Within r²SCAN+rVV10, the band of the O-H stretch of weakly hydrogen-bonded OH bonded to Si (the higher in wavenumber of 2 such; one mode per cell) at the reacting site before the step Ga-O-H* + HfCl4 → Ga-O-HfCl3* + HCl (earlier: GaMe3 binds at O-H and loses Me as CH4, then H2O replaces the grafted group's Me with OH, releasing CH4 (twice)) on α-cristobalite SiO2(101) with 4.9 single silanols per nm² (1.6 nm² cell) (remark: such values missed their lab check in r2SCAN+rVV10) is found to have a ν̃_harm of 3769 cm-1 and a harmonic wavenumber after deuteration (H → D) of 2745 cm-1.